GaN, biaxially strained by +3% in the (11-20) plane by r2SCAN → strain perpendicular to the (11-20) plane -1.600 %
ZnMg2O3 in P-6m2 by evGW@r2SCAN → calculated direct band gap 5.495 eV
AgLi2NaI4 in I-42m, -1.5% [110] uniaxial strain by r2SCAN (remark: without LO-TO splitting) → ω_max(Γ) 280 cm^-1
HgAg2GeS4 in I-42m, biaxially strained by -2% in the (001) plane by DSH → calculated band gap 1.70 eV